First-principles data

[hybrid DFT (HSE06)] 3C-SiC (F-43m), K on Si's site, charge +1, 2 unpaired electrons: interatomic separation r(K-C) for the 4 C atoms closest to K = 2.32 angstrom, k_stretch(K–C) for the 4 nearest C atoms = 6.3 eV/Å²